Crystal & Space group & Method & Formation energy from the elements [eV atom⁻¹] \\
\hline
Ra2Cd2P3 & C2/m & r2SCAN+rVV10 & -0.81 \\
SrRhAtO6 & P312 & r2SCAN & -1.22 \\